{"formula": "α-cristobalite SiO2(101) with 4.9 single silanols per nm²", "case": "etch step (*CH2)2(*O)SiF + HF(g) → (*CH2)(*O)SiF2 + *CH3 (HF breaking the Si-C back bond; CH2 in place of two of the site's O neighbours), 1.63 nm² cell", "xc": "r²SCAN+rVV10", "transition-state Bader charge of the reacting Si atom [e]": 3.18, "transition-state Bader charge of the reacting C atom [e]": -1.40, "transition-state Bader charge of the reacting F atom [e]": -0.79, "transition-state Bader charge of the reacting H atom [e]": 0.56}